| Crystal | Symmetry | Case | Method | Remark | Result |
|---|---|---|---|---|---|
| MoSi2 | I4/mmm | freestanding 0.78 nm (001) film, 6-atomic-layer slab, both surfaces Si-terminated, unrelaxed spacing of 1.29 Å to the subsurface Mo layer, ordered N adlayer (9.7 atoms/nm²) on the top surface, T = 300 K, transport along [010] | PBEsol on rescaled r2SCAN geometries | not checked against measurements | conductance per unit width in the ballistic limit 5.44 G₀/nm; ballistic Landauer conductance per cross-sectional area G/A 0.540 ×10¹⁵ S/m²; ratio of ballistic conductance per cross-sectional area to that of the bulk 4.59; relative conductivity σ/σ_bulk (constant-τ approximation, same τ for both) 2.48 |
| Zr3Al4C6 | R-3m | r²SCAN geometry | r2SCAN+SOC + Boltzmann transport with a constant mean free path | the same calculation in r2SCAN missed its lab check; a component's sign depends on the scattering that is assumed; may not be converged; so anisotropic that a polycrystal's value can lie far from the mean | normal Hall coefficient at 295 K (low field along a, negative for n-type conduction) 13.8 ×10⁻¹⁰ m³/C; low-field ordinary Hall coefficient RH at 295 K for B ∥ c 1.80 ×10⁻¹⁰ m³/C; direction-averaged ordinary low-field Hall coefficient RH at 295 K (negative for electrons) 9.80 ×10⁻¹⁰ m³/C |
| amorphous gallium zinc oxide (2:1 Ga:Zn) with one O replaced by F | - | in place of an O atom that had three Ga nearest neighbors at 1.84, 1.86 and 1.87 Å | HISS | a learned potential made the glass; not checked against measurements; one site in one model; the ion has left its site, so it's more like an interstitial near a neutral vacancy | (+1/−1) thermodynamic transition level below the conduction band edge 0.22 eV |
| CH3CH(CH3)NC(CH3)NC(CH2)CH2 on Cu(111) | - | - | RPBE//rev-vdW-DF2 | the same calculation in rev-vdW-DF2 missed its lab check | formation energy w.r.t. CH4(g) + NH3(g) + H2(g) 11.04 eV |
| Si2N2O | Cmc21 | P on Si's site next to interstitial H, charge +1, spin 1/2, about C1 symmetry, nucleus: O with 1 P at 1.55 Å and 1 Si at 1.68 Å, 2.4 Å from the atom with the most spin | DD-PBE0 on HSE06 geometries | this charge is never the stable one | ¹⁷O isotropic hyperfine coupling constant -15.9 MHz; axial component of the ¹⁷O hyperfine tensor, (A∥ − A_iso)/2 -3.94 MHz; ¹⁷O quadrupole coupling constant -7.77 MHz; Voronoi spin population of the atom 0.022 electrons |
| a-In–Ga–Zn–O with cation ratio In:Ga:Zn = 10:1:1 | - | O atom (bonded to 4 In at 2.09 to 2.46 Å), defect-free, melt-quenched sample 1 | r2SCAN with semicore states | such values missed their lab check; a learned potential made the glass; the sign means little, as η is near 1 | ¹⁷O quadrupolar coupling constant C_Q 2.23 MHz |
| pristine RuAl (110) facet | - | N atom (bonded to 2 Ru and Al of the surface) of reacted NO (split into N (on Al and Ru) and O (on Al and Ru)), adsorbed at a surface density of 1.00 × 10¹⁴ per cm² | RPBE ΔSCF on r2SCAN+rVV10 geometries | its lab check passed, but had no case like this; other products may be lower | nitrogen 1s electron binding energy below the Fermi level after calibration against a single experimental peak 396.97 eV |
| a-MgSiO3 | - | reaction Mg-O + H2O → Mg-OH + H-O of one molecule with one Mg-O bond, at one 3.04 Å bond picked as typical, with the attacked Mg bonded to 5 O, and the leaving O to 2 Si at angles of 77° and 149° to the bond | r2SCAN on r2SCAN+rVV10 geometries | not checked against measurements; a learned potential made the glass; other bonds change too; the search is unsure in glasses with a metal; counted from a lower form of the glass | pre-reaction complex (PRC) formation energy from the free gas molecule and the empty glass host -0.73 eV |
| pseudomorphic Co film on Pd(111) | - | - | r2SCAN+rVV10 | this method missed its lab check on wetting; the program warned about an electronic state; the slab's magnetism may be an artefact | binding energy per atom of the first monolayer relative to free atoms (positive = bound) 4.46 eV; energy per film atom to move the first monolayer from on top of the substrate to just below its top layer -0.57 eV |
| porous organosilicate glass (SiCOH) with two methyl groups to three Si (modelled as Si27C18O45H54) | - | reaction Si-CH3 + H2 → Si-H + CH4 of one molecule with one Si-CH3 bond, at one 1.83 Å bond picked for a low product, with the attacked Si bonded to 3 O and 1 C, and the leaving C to 3 H and 1 Si at angles of 110°, 110° and 111° to the bond | r2SCAN on r2SCAN+rVV10 geometries | the same calculation in r2SCAN+rVV10 missed its lab check on reaction energies; the glass is a bond-switching model | E(reacted glass) + E(gas-phase by-product) − E(pristine glass) − E(gas-phase reactant) -0.23 eV |
| α-cristobalite SiO2(101) with 4.9 OCH3 per nm² | - | recoil ejection of CH3 from the surface, T = 0 K, supercell area 1.63 nm², one trajectory following a 6.186 eV outward normal recoil of the whole CH3 species, with its C atom 1.02 Å deeper than the topmost atom and 1 C–O bond to the surface | r2SCAN molecular dynamics | - | magnetisation integrated within the CH3 group's atomic spheres at t = 157.25 fs 0.46 μB; magnetisation integrated within the CH3 group's atomic spheres at t = 196.25 fs 0.45 μB |
| a-HfO2 | - | reaction Hf-O + NH3 → Hf-NH2 + H-O of one molecule with one Hf-O bond, bare site, one typical 2.04 Å bond, target Hf with 6 O neighbors, leaving O with 3 Hf neighbors, angles to the bond 103° and 140° | r2SCAN+rVV10 | a learned potential made the glass | net atomic charge on the attacked Hf (Bader) 2.66 e; net Bader charge on the departing O -1.30 e |
| Pt in place of one Co atom 3.0 Å below the Co/Si-terminated CoSi(100) surface | - | - | r2SCAN+rVV10 on rescaled rev-vdW-DF2 geometries | the same calculation in rev-vdW-DF2 missed its lab check on pure metals; the slab may have a lower magnetic state | energy of the impurity at this site relative to the same kind of site 4.3 Å deep (negative means more stable here) -0.16 eV |
| SrHg2Sn2 | C2/m | r2SCAN-relaxed structure, b < c < a | r2SCAN+SOC + Boltzmann transport with a constant relaxation time | the same calculation in r2SCAN missed its lab check on Hall coefficients for a constant mean free path; a component's sign depends on the scattering that is assumed | direction-averaged ordinary low-field Hall coefficient RH at 295 K (negative for electrons) -9.16 ×10⁻¹⁰ m³/C |
| aqueous [Ta(HCO3)(OH)4(H2O)] | - | distorted octahedral, singlet, ligand bound by 1 O, protonated at O; ligand, in any protonation state: carbonate | ωB97M-V/SMD//B3LYP-D4 with no outer waters | - | Wiberg bond order of the Ta–O bond to the ligand 0.58; smallest Ta–O(hydroxide) Wiberg bond index (WBI) 0.70; highest Wiberg bond index (WBI) between Ta and a hydroxide ligand 0.95; Ta–O(H2O) WBI 0.29 |
| Σ51 (551)[1-10] symmetric tilt grain boundary in CsCl-type NiAl | - | - | r2SCAN | not checked against measurements; may depend on the cell's size | interfacial energy of the grain boundary 1.302 J/m^2; Vxs/A 0.30 Å |
| the reaction Co(tmeda)Cl2* + Al(C2H5)2* → Co(tmeda)Cl* + Al(C2H5)2Cl* on Al/Co-terminated CoAl(110) | - | tmeda: tetramethylethylenediamine | r2SCAN+rVV10//rev-vdW-DF2 | this method puts whole depositions too far uphill; the energy of spin polarization is rev-vdW-DF2's; the slab's lower magnetic state isn't used | reaction energy with each species adsorbed separately -0.64 eV |
| barium-doped tetragonal ZrO2 (space group P42/nmc) with Ba on 3.12% of its cation sites and compensating vacancies on 1.56% of its O sites | - | epitaxially strained to the (001) plane of the polar phase at -2% biaxial strain, in its own lowest-energy orientation, single Zr31BaO63 SQS | r2SCAN+rVV10 | this method missed its lab check | energy relative to the polar orthorhombic Pca2_1 film 26.8 meV per formula unit |
| amorphous Si3N4 surface with 4.3 NH2 and 4.3 NH groups per nm² | - | surface N atom (bonded to 3 Si, and to Hf of the adsorbate; 1.5 Å below the adsorbate-free surface's top heavy atom) beside intact adsorbed HfCl4, adsorbed at a surface density of 0.86 × 10¹⁴ per cm² | r2SCAN ΔSCF on r2SCAN+rVV10 geometries | its lab check passed, but had no case like this; one small patch, and a learned potential made the glass; the surface is metastable, as it has a lower form | N 1s binding energy (referenced to the vacuum level of the adsorbate-free surface, calibrated to one measured line) 402.01 eV; ΔBE(N 1s) vs. the substrate peak 0.99 eV; initial-state N 1s chemical shift referenced to the substrate signal 1.32 eV; core-hole screening contribution to the N 1s BE shift relative to the substrate signal -0.33 eV |
| Si44N62H26 supercell representing amorphous SiN:H with 20 at% H | - | reaction Si-H + CH3OH → Si-OCH3 + H2 of one molecule with one Si-H bond, one site selected as typical, initial bond length 1.48 Å, attacked Si linked to 1 H and 3 N, leaving-group H to 1 Si | r2SCAN+rVV10 | this method missed its lab check on reaction energies; the glass is a bond-switching model | ΔrG at 25 °C and gas partial pressures of 1 bar each, with the by-product released as a gas -0.54 eV; ΔrG at 400 °C and gas partial pressures of 1 bar each, with the by-product released as a gas -0.29 eV; ΔrG at 900 °C and gas partial pressures of 1 bar each, with the by-product released as a gas -0.01 eV |
| wurtzite-phase ZnO | - | (0001) film with εxx = εyy = 0% in the film plane, single domain | LDA | not checked against measurements | piezoelectric coefficient e33 1.32 C/m²; piezoelectric coefficient e31 -0.69 C/m²; piezoelectric coefficient e15 -0.53 C/m²; clamped-film piezoelectric coefficient e31,f -1.37 C/m² |
| ZrO2:Sc (Pca2₁, 6.25% cation-site substitution, 1.56% of O sites vacant for charge balance) | - | (111) film, 0% biaxial strain, Zr30Sc2O63 SQS cell, homogeneous polarization switching via the tetragonal phase | r2SCAN+rVV10 | this method missed its lab check; real films switch at far lower fields | forward intrinsic coercive field (maximum-slope estimate from the switching path) 8.7 MV/cm; theoretical intrinsic coercivity from the steepest slope of the polarization-reversal path, backward 7.8 MV/cm |
| layered hexagonal (held flat) GaN with Sc on 25% of the cation sites | - | clamped to the wurtzite phase's (0001) plane at +1% biaxial strain, one quasi-random Ga36Sc12N48 cell | HSE06 on r2SCAN+rVV10 geometries | this method missed its lab check | theoretical energy band gap (counting any defect levels) 3.09 eV |
| SiI2 adsorbed on Si-terminated ZrSi2(021) (axes c < a < b) | - | - | r2SCAN+rVV10//rev-vdW-DF2 | the same calculation in rev-vdW-DF2 missed its lab check on binding energies | adsorption Gibbs free energy ΔG_ads(T, p) at T = 200 °C and p = 10 Pa, harmonic approximation -1.45 eV; adsorption Gibbs free energy ΔG_ads(T, p) at T = 300 °C and p = 10 Pa, harmonic approximation -1.19 eV; adsorption Gibbs free energy ΔG_ads(T, p) at T = 400 °C and p = 10 Pa, harmonic approximation -0.92 eV |